With rev-vdW-DF2, we obtain for diffusion of subsurface F toward the Si-terminated Mo₃Si(110) surface (fluorine overlayer of 10.3 atoms/nm² (7 per cell), most loosely bound atom migrating from its most stable interstitial site in the top 2.15 Å to its most stable adsorption site, others left adsorbed) (remark: not checked against measurements; the saddle leads to a state with another adatom moved) an overall barrier (without zero-point energy) of 0.23 eV, a zero-point correction to the barrier of -0.03 eV and a rate prefactor (300 °C) of 7.5e+12 s⁻¹.
With rev-vdW-DF2, we obtain for inward diffusion of H into Si-terminated hexagonal MoSi₂(10-11) (adsorbed hydrogen at 9.8 atoms per nm² (7 per cell), only the most loosely bound atom leaving the adlayer, from its most favorable surface site to its most favorable site at most 2.15 Å below the surface) (remark: not checked against measurements) an overall barrier (without zero-point energy) of 1.30 eV, a zero-point correction to the barrier of -0.01 eV and a rate prefactor (300 °C) of 6.8e+12 s⁻¹.
Calculations on the etch step *RuO2 + *Cl → RuO2Cl(g) (the Ru is an adatom, and takes Cl from the terrace) on Ru(10-10) with 6.5 Cl per nm² on its terrace (0.92 nm² cell) with rev-vdW-DF2//r2SCAN+rVV10 (remark: not checked against measurements; its electronic state is in doubt; r2SCAN+rVV10's magnetism here may be an artefact; the open-shell product is less sure) yield an overall barrier (largest rise from any state to a later one, desorption included) of 5.19 eV.
Calculations on the etch step *RhF3 + *F → RhF4(g) (the Rh is an adatom, and takes F from the terrace) on Rh(111) with a terrace F coverage of 1.0 nm⁻² (0.99 nm^2 surface supercell) with r2SCAN+rVV10 (remark: not checked against measurements; a higher saddle may lie on the way; r2SCAN+rVV10's magnetism here may be an artefact; the open-shell product is less sure) yield an overall barrier (largest rise from any state to a later one, desorption included) of 4.30 eV.
With r2SCAN+rVV10 on rescaled rev-vdW-DF2 geometries, we obtain for outward diffusion of boron at the Ni-terminated δ-Ni₂Si(100) surface (axis setting b < a < c, 1.9 B atoms nm⁻², from the most stable site in the 2.15–4.3 Å depth window to that in the 0–2.15 Å window) (remark: not checked against measurements; a host atom moved far off its site; metastable, as a structure with a displaced host atom lies lower; a whole plane shifted sideways, so it may depend on the slab's size) an overall barrier (without zero-point energy) of 0.60 eV.
Calculations on the reaction O-Ti(NMe2)3* → O-Ti(NMe2)(NMeCH2)* + HNMe2 (hydrogen transfer between ligands; following O-H* + Ti(NMe2)4 → O-Ti(NMe2)3* + HNMe2; the grafted Ti is bonded to one O of the surface) on anatase TiO₂(001) with a terminal hydroxyl coverage of 4.7 OH/nm² (periodic surface cell, 1.28 nm²) with HSE06-D3(BJ)//r2SCAN+rVV10 (remark: not checked against measurements; the path ends above the lowest product, and the step's own rise may be far lower; the starting surface has a lower form) yield an overall barrier (largest rise from any state to a later one, desorption included) of 2.34 eV.
With rev-vdW-DF2//r2SCAN+rVV10, we obtain for the ligand transfer F* + Hacac → acac* + HF, which hands acac to a top Zn atom (originally bonded to 5 F) on (110) ZnF₂ (1.65 nm^2 surface supercell) (remark: r2SCAN+rVV10 missed its lab check on barriers; a lower path may exist; the product has a lower form) an overall barrier (largest rise from any state to a later one, desorption included) of 1.64 eV.
Calculations on near-surface diffusion of O away from the bulk in Si/Ti-terminated TiSi(210) (axes b < c < a, the most weakly bound atom of an adsorbed layer of 10.3 O atoms/nm² (10 per cell), with the others left on the surface, from its most stable site up to 2.15 Å deep to that on the surface) with BEEF-vdW on rescaled rev-vdW-DF2 geometries (remark: not checked against measurements) yield an overall barrier (without zero-point energy) of 0.93 eV.
Calculations on outward diffusion of C at the Al-terminated γ-TiAl(110) surface (indices of the four-atom cell, 1.5 C atoms/nm², from its most stable site up to 2.15 Å deep to that on the surface) with RPBE on rescaled rev-vdW-DF2 geometries (remark: not checked against measurements) yield an overall barrier (without zero-point energy) of 2.23 eV.
Calculations on the ligand transfer F* + BCl3 → Cl* + BFCl2, which hands Cl to a top Sc atom (originally bonded to 5 F; already with 1 Cl in place of as many F) on fivefold-coordinated site on ScF₃(100) (1.62 nm^2 surface supercell) with RPBE//r2SCAN+rVV10 (remark: r2SCAN+rVV10 missed its lab check on barriers; a higher saddle may lie on the way; a lower path may exist; other bonds change too; the barrier may be largely the molecule's release from another site; the product has a lower form; the saddle covers only part of the step; the saddle may be that of another motion) yield an overall barrier (largest rise from any state to a later one, desorption included) of 1.01 eV.
With rev-vdW-DF2//r2SCAN+rVV10, we obtain for the reaction O-H* + CoCp(CO)2 → O-Co(CO)2* + CpH (first ligand exchange) on hydroxylated monoclinic HfO2(-111), with 2.3 terminal OH and 2.3 bridging OH per nm² (1.31 nm² cell) (remark: r2SCAN+rVV10 missed its lab check on barriers; a spin crossing wasn't calculated; the barrier may be largely the molecule's release from another site) an overall barrier (largest rise from any state to a later one, desorption included) of 1.64 eV.